Calculated properties

monoclinic hafnium(IV) oxide in P2₁/c, W(Hf)–Sc(Hf) center, charge 0, spin 1/2, about C1 symmetry, nucleus: O with 1 W at 1.90 Å, 1 Hf at 2.10 Å and 1 Sc at 2.26 Å, 1.9 Å from the atom with the most spin by HSE06 → principal ¹⁷O hyperfine value (smallest in size) 5.42 MHz, principal ¹⁷O hyperfine value (middle in size) 8.19 MHz, principal ¹⁷O hyperfine value (largest in size) -12.2 MHz, core-polarization part of the isotropic ¹⁷O hyperfine coupling 2.49 MHz
gaseous ReO3(NH2), name: amidotrioxorhenium by binary-encounter-Bethe (BEB) theory on G0W0 levels//ωB97X-D3(BJ) (remark: not checked against measurements) → total electron-impact ionization cross section at 12 eV 0.0687 Å², total electron-impact ionization cross section at 15 eV 0.930 Å², total electron-impact ionization cross section at 20 eV 3.23 Å², total electron-impact ionization cross section at 30 eV 6.77 Å², total electron-impact ionization cross section at 50 eV 10.2 Å², total electron-impact ionization cross section at 70 eV 11.3 Å²
O vacancy near the interface of SiO₂ on Si₀.₅Ge₀.₅(001) at the in-plane lattice constant of Si, interface 1, depth 5.6 Å into a-SiO₂, 2 silicon neighbors by HISS (remark: one site in one model; shallow levels aren't counted) → stable charge across the gap of Si0.5Ge0.5 0.00 e
fluorinated anatase TiO₂(101) slab with 5.2 terminal F nm⁻² and 5.2 bridging F nm⁻², in which 2.6 O nm⁻² have been exchanged, each for 2 F, cell area 1.16 nm² by r²SCAN+rVV10 (remark: a rebuilt layer, which a real surface needn't reach; from a provisional projection) → mean ICOHP of the intact back bonds to F, O before the modification (surface Ti bonded to 1 F of the added atoms) -3.94 eV, mean ICOHP of the intact back bonds to F, O after the modification (surface Ti bonded to 1 F of the added atoms) -4.42 eV
OH-terminated α-cristobalite SiO₂(101) with 4.9 single Si-OH groups per nm², band of the O-H stretch of hydrogen-bonded OH bonded to Si (one mode per cell) at the reacting site after the step O-SiMe3* + MgCp2 → O-Mg(C5H5)* + Si(C5H5)Me3 (earlier: SiMe3(NMe2) binds at O-H and loses NMe2 as HNMe2), simulation cell of 1.6 nm² by PBEsol (remark: not checked against measurements; the product may have lower forms; rough, from few k-points) → infrared intensity (per cell, summed over both in-plane directions) 1300 km/mol
gaseous InMe2(NH2), name: amidodimethylindium by G0W0@ωB97X-D3(BJ)//ωB97X-D3(BJ) → binding energy of occupied level 1 (counted from the highest, with levels of like energy grouped) 8.9 eV
additional AlCl on Rh(111) already covered with 9.9 AlCl/nm², A = 1.01 nm² by rev-vdW-DF2 (remark: the layer rearranges into a higher form than its reference, and a lower one may exist) → shortest bond from adsorbate Al to surface Rh 2.40 Å, Al-Cl bond length within the adsorbate 2.13 Å
β-gallium sesquioxide in C2/m, S(O)–Mg(Ga) center, charge 0, spin 1/2, on the O site with 3 Ga at a mean 1.91 Å and the Ga site with 6 O at a mean 2.00 Å, about C1 symmetry, nucleus: O with 3 Ga at 1.88 to 2.04 Å, 2.49 Å from the atom with the most spin by HSE06 (remark: this charge is never the stable one) → net p spin on the atom (in its PAW sphere) 0.225 electrons
α-dibismuth triselenide, Pᵢ center, chemical potentials referenced to the elemental phases by r²SCAN+rVV10 with HSE06 band edges (remark: a lower state may be missing; not checked against measurements) → formation energy with Fermi level in mid gap 1.51 eV, most stable charge with Fermi level in mid gap 3 e
ordered Hf₀.₅Zr₀.₅O₂ in Pc, Y(Hf)–F(O) center, polar orthorhombic phase, Hf and Zr in alternate (001) planes, charge -1, spin 1/2, on the O site with 1 Hf and 2 Zr at a mean 2.11 Å, about C1 symmetry, nucleus: Hf with 7 O at 2.05 to 2.25 Å, 3.23 Å from the atom with the most spin by r²SCAN on HSE06 geometries (remark: hardly checked against measurements for such a metal; this charge is never the stable one; the isotropic part lacks core polarization) → isotropic ¹⁷⁷Hf hyperfine coupling a -13.1 MHz, axial ¹⁷⁷Hf hyperfine coupling b (A∥ = a + 2b) 2.97 MHz
gas-phase conversion of WO₂Cl₂ to WO₂BrCl via protonolysis by HBr with release of HCl by ωB97M-V//ωB97X-D3(BJ) → Eckart tunneling factor at the highest transition state (100 °C) 1.2, Eckart tunneling factor at the highest transition state (200 °C) 1.1, Eckart tunneling factor at the highest transition state (300 °C) 1.1, Eckart tunneling factor at the highest transition state (400 °C) 1.1
H at a subsurface interstitial site of Pt(111), H adlayer at 10.6 at./nm² (5 at./cell), most weakly held atom buried at its energetically preferred site no more than 2.15 Å down, rest of the layer still on the surface by BEEF-vdW on rescaled rev-vdW-DF2 geometries (remark: the same calculation in rev-vdW-DF2 missed its lab check on pure metals) → energy relative to H on the surface 0.70 eV
amorphous In-Ga-Zn oxide (In:Ga:Zn = 10:1:1), H atom (neighbours In at 1.89 Å (which has 4 O), In at 2.02 Å (5 O); nearest O at 2.63 and 2.65 Å; H at 2.17 Å) at two interstitial H from a split H2 (charge 0; as one H on metal and a hydroxyl; the metals nearest to either H are In at 1.9 Å, In at 2.0 Å, In at 2.5 Å, In at 2.6 Å and In at 2.7 Å) by LAK on r²SCAN geometries (remark: such values missed their lab check, which had only other elements; a learned potential made the glass) → quadrupole coupling C_Q of ²H 0.057 MHz, field-gradient asymmetry η 0.12
amorphous InGaZnO_x (In/Ga/Zn molar ratio 1/2/1), Ga atom (bonded to 5 O; 2.77 Å from the defect) (the lower in coupling of 2 such) at interstitial H (charge +1; as a hydroxyl; nearest metals Ga at 2.3 Å, In at 2.6 Å, Ga at 2.8 Å, Ga at 2.8 Å and Ga at 2.9 Å) by HSE06 on r²SCAN geometries (remark: such values missed their lab check; a learned potential made the glass) → quadrupole coupling C_Q of ⁷¹Ga -22.2 MHz
gas-phase conversion of W(OH)Br₄ to W(OH)₂Br₃ via protonolysis by H₂O with release of HBr by ωB97X-D3(BJ) → W-O distance (new bond in the first product) 1.85 Å, W-O Mayer bond order (new bond in the first product) 1.27, Hirshfeld charge on the W in the first product 0.59 e, H-Br distance (new bond in the second product) 1.42 Å, H-Br Mayer bond order (new bond in the second product) 0.99
amorphous In-Ga-O with In:Ga = 1:5, Ga atom (bonded to 4 O; 3.94 Å from the defect) at interstitial H (charge +1; as a hydroxyl; nearest metals Ga at 2.5 Å, Ga at 2.6 Å, In at 2.7 Å, Ga at 3.2 Å and Ga at 3.4 Å) by LAK on r²SCAN geometries (remark: such values missed their lab check; a learned potential made the glass; includes a lasting rearrangement of the glass) → quadrupole coupling C_Q of ⁷¹Ga 25.5 MHz
amorphous InGaZnO_x (In/Ga/Zn molar ratio 5/1/6), O atom (bonded to 3 In and 1 Zn at 1.92 to 2.26 Å), defect-free, melt-quenched sample 5 by HSE06 on r²SCAN geometries (remark: such values missed their lab check; a learned potential made the glass) → quadrupole coupling C_Q of ¹⁷O 2.58 MHz
wurtzite BeO in P63mc, Li on Be's site next to a vacancy of Be, in its lowest form at each charge by HSE06 (remark: the pair may not be bound; not checked against measurements) → lowest principal value of the elastic dipole (positive if it expands the crystal) (charge -2, Fermi level at the valence band top) -1.1 eV, middle principal value of the elastic dipole (positive if it expands the crystal) (charge -2, Fermi level at the valence band top) 20.4 eV, highest principal value of the elastic dipole (positive if it expands the crystal) (charge -2, Fermi level at the valence band top) 20.5 eV
a 6-atom Sb cluster on Al(111), lowest form found, unreacted with the surface by RPBE (remark: the same calculation in r2SCAN+rVV10 missed its lab check) → binding energy per atom against isolated adatoms (positive if bound) -0.25 eV, energy to detach one atom as an isolated adatom -0.26 eV, binding energy per atom against free atoms (positive if bound) 2.60 eV, energy to split into adsorbed clusters of 4 and 2 atoms -0.22 eV, energy to split into adsorbed clusters of 3 and 3 atoms -0.40 eV
ZrSi2 in Cmcm, Hf on Si's site, the lowest of the inequivalent sites by r2SCAN → Bader charge of Hf 0.90 e, magnetic moment of Hf 0 μB, relaxation volume 11.9 Å³, shortest Hf-Si distance 2.76 Å, shortest Hf-Zr distance 2.82 Å
TiSi₂(131) surface step C₂H₆(ad) → C₂H₅(ad) + H(ad) (Strukturbericht C54, Si/Ti-terminated, cell edges a < b < c) by rev-vdW-DF2 (remark: this method missed its lab check; the barrier may be too low, as DFT didn't follow the whole path) → activation barrier from the adsorbed reactant 0.87 eV, energy of the transition state relative to the gas-phase reactant 0.28 eV
zero-bias MIM junction of FE HfO₂(001) (Pca2_1) with Mo(110) on both sides, 8 cation planes thick, bcc Mo strained to fit the film, abrupt single-domain model, polarization counted from cubic fluorite, with 1 O removed for each outermost cation at its top interface, polarized away from the top interface by LDA on r²SCAN+rVV10 geometries (remark: the same calculation in HSE06 missed its lab check) → electron barrier (interface that the polarization points away from) 1.32 eV, electron barrier (interface that the polarization points toward) 2.01 eV, hole barrier (interface that the polarization points away from) 3.02 eV, hole barrier (interface that the polarization points toward) 2.32 eV
α-Al₂O₃(0001) surface without adsorbates, band of the symmetric N-C stretch of CH3 bonded to N (the lower in wavenumber of 2 such; one mode per cell) at the reacting site after the step SiMe2(NMe2)2 → SiMe2(NMe2)* + NMe2*, simulation cell of 1.4 nm² by rev-vdW-DF2 (remark: other bonds also changed, which the equation doesn't show; the product may have lower forms) → mean length of the stretching bonds 1.496 Å
gaseous Al(OEt), name: ethoxoaluminium by binary-encounter-Bethe (BEB) theory on G0W0 levels//ωB97X-D3(BJ) (remark: not checked against measurements) → total electron-impact ionization cross section at 10 eV 0.348 Å², total electron-impact ionization cross section at 12 eV 1.12 Å², total electron-impact ionization cross section at 15 eV 2.49 Å², total electron-impact ionization cross section at 20 eV 4.98 Å², total electron-impact ionization cross section at 30 eV 8.29 Å², total electron-impact ionization cross section at 50 eV 10.7 Å²